Calculated properties

Calculations on ScNi2In [Fm-3m, no. 225] (orientation-averaged, single crystal, diffuse surface scattering (p = 0)) with r2SCAN+SOC + a Boltzmann size-effect model (remark: not checked against measurements; its bulk resistivity comes from a calculation that missed its lab check) yield a square-wire resistivity at 295 K and 5 nm linewidth of 34.1 micro-ohm cm, a square-wire resistivity at 295 K and 10 nm linewidth of 24.1 micro-ohm cm, a square-wire resistivity at 295 K and 20 nm linewidth of 19.3 micro-ohm cm and a square-wire resistivity at 295 K and 50 nm linewidth of 16.5 micro-ohm cm.
With RPBE + defect scattering theory, we obtain for off-center H on Mo's site in MoSi2 [I4/mmm, no. 139] (remark: not checked against measurements; only the initial slope, as a whole at.% may add far less) an isotropic average of the dilute-limit defect resistivity per at.% of 78.8 μΩ cm per at.%.
Calculations on the initial uptake of tricarbonyl(trimethylenemethane)ruthenium after the inhibitor aniline (100 Pa; a full layer wherever it stays) on bare (100)-oriented TiN relative to amorphous Si3N4 with surface group densities of 4.3 nm⁻² for NH2 and 4.3 nm⁻² for NH (gas-phase precursor at a pressure of 10 Pa) with transition-state theory on rev-vdW-DF2//r2SCAN+rVV10 (no better than guessing on published processes) (remark: this method missed its lab check on sticking probabilities; first steps on ideal surfaces, not a film's selectivity; one patch of a glass that a learned potential made; the limits are for a further step that takes 1 s or no time; the slab has a lower form; this approach missed its lab check on selectivity; uptake on TiN(100) is rough) yield a lower limit of log10 of the uptake rate on TiN(100) over that on Si3N4 at 150 °C of -52.0, a lower limit of log10 of the uptake rate on TiN(100) over that on Si3N4 at 250 °C of -42.5, a lower limit of log10 of the uptake rate on TiN(100) over that on Si3N4 at 350 °C of -35.9, an upper limit of the common logarithm of the ratio of the uptake rate on the (100) surface of TiN to that on Si3N4 at 150 °C of -46.9, an upper limit of the common logarithm of the ratio of the uptake rate on the (100) surface of TiN to that on Si3N4 at 250 °C of -36.9 and an upper limit of the common logarithm of the ratio of the uptake rate on the (100) surface of TiN to that on Si3N4 at 350 °C of -31.4.
With DD-PBE0, we obtain for fluorine incorporated in place of oxygen in an amorphous In-Zn-O network (In-to-Zn ratio of 2 to 1) (O site originally coordinated by three In at 2.04, 2.05 and 2.11 Å, Fermi level at the CBM, relative to ½F2 and ½O2) (remark: a learned potential made the glass; not checked against measurements; one site in one model) a formation energy in charge state +1 of -1.20 eV.
Calculations on the reaction CH3C(CH2)CH3* → CH3C(CH2)CH2* + H* on Si-terminated tetragonal WSi2(112) with optB88-vdW//rev-vdW-DF2 (remark: the same calculation in rev-vdW-DF2 missed its lab check) yield an activation energy (E_a) relative to the adsorbed reactant state of 0.66 eV and an apparent activation energy relative to the gas-phase reactant of -0.60 eV.
With ωB97X-D3(BJ), we obtain for gaseous Ta(NtBu)(NEtMe)3 (name: (tert-butylimido)tris(ethylmethylamido)tantalum (TBTEMT)) a min. Ta-N distance (centre to ligand) of 1.777 Å, a maximum centre-to-ligand Ta–N distance of 2.025 Å, a smallest N–Ta–N bond angle of 107 ° and a maximum N-Ta-N angle of 114 °.
Calculations on an isolated Mo adatom on Ru(0001) covered with 0.25 ML of C with r2SCAN+rVV10 (remark: the added element's arrangement is assumed) yield an adatom–C bond length (shortest) at the most stable site of 2.01 Å, a height above the topmost atom of the clean surface at the most stable adsorption site of 0.80 Å, a Bader charge in the most favourable adsorption site of 0.83 e and an absolute value of the Hirshfeld-projected spin moment on the adatom, most stable site of 0.00 μ_B.
Calculations on an O vacancy near the interface of amorphous HfO2 on amorphous In3GaZn2O8 (1.4 Å into the amorphous HfO2 from interface 2, total charge +1, reaction: H in the O vacancy → the vacancy + H on a nearby anion) with DFT-r2SCAN (remark: one path at one site in one model; only H's modes are counted; not checked against measurements) yield a ZPE correction to the forward barrier (H) of -0.070 eV, a ZPE correction to the forward barrier (D) of -0.050 eV, a zero-point energy correction to the reverse barrier for hydrogen of -0.179 eV, a ΔZPE‡_rev (D) of -0.127 eV, a ZPE correction to ΔE_rxn with ordinary hydrogen (protium) of 0.109 eV and a zero-point energy contribution to ΔE of reaction, with deuterium of 0.077 eV.
Calculations on the reaction O-H* + HfCl4 → O-HfCl3* + HCl at a full inhibitor layer of acetylacetone (enol) (bound by Hacac + OH* → C5H7O2* + H2O; 3.6 per nm²) on amorphous Al2O3 surface with an OH density of 7.2 nm⁻² (supercell area 1.11 nm², p_gas = 10 Pa) with transition-state theory on r2SCAN+rVV10 (remark: not checked against measurements; one patch of a glass that a learned potential made; the slab has a lower form; with estimated vibrations) yield a log10 A (s⁻¹), reaction from the adsorbed state, 250 °C of 13.1 and a common logarithm of the forward reaction rate coefficient (per second, from the adsorbed state) at 250 °C of -8.8.
With HSE06 on r2SCAN geometries, we obtain for an In atom (bonded to 6 O; 2.57 Å from the defect) at interstitial H (charge +1; as a hydroxyl; nearest metals In at 2.6 Å, In at 2.6 Å, In at 2.7 Å, In at 3.1 Å and In at 3.3 Å) in amorphous In2O3 (remark: such values missed their lab check, which had only other elements; a learned potential made the glass; the sign means little, as η is near 1) a ¹¹⁵In quadrupole coupling C_Q (eQV_zz/h) of -148 MHz.
Calculations on the gas-phase DI channel e⁻ + OsOF → 2e⁻ + OsF⁺ + O with r2SCAN-D4//ωB97X-D3(BJ) (remark: not checked against measurements) yield a thermodynamic threshold (T = 0 K) of 14.92 eV.
With LAK on r2SCAN geometries, we obtain for a Ga atom (bonded to 4 O; 2.74 Å from the defect) at interstitial H (charge -1; as a hydroxyl; nearest metals Ga at 2.6 Å, Ga at 2.7 Å, Zn at 2.8 Å, In at 2.9 Å and In at 3.0 Å) in a-InGaZnO4 at a low density of 5.53 g/cm³ (remark: such values missed their lab check; a learned potential made the glass; metals trap two of the electrons, and in HSE06 such forms are almost never as stable as charge +1; includes a lasting rearrangement of the glass) a gallium-71 quadrupolar coupling C_Q of 14.8 MHz.